harmonic transition-state theory on RPBE//rev-vdW-DF2 predicts that the reaction Ru(acac)2(CO)2* → Ru(acac)2(CO)* + CO* on Ru(10-15) precovered with 5.9 CO per nm² (1.69 nm² cell, acac: acetylacetonate) (remark: any barrier to entering the layer is left out; may be too fast, as any rise to the separated fragments isn't counted) has a log10 of the reaction probability per collision from the gas (300 °C, if the layer doesn't block it) of -28.5.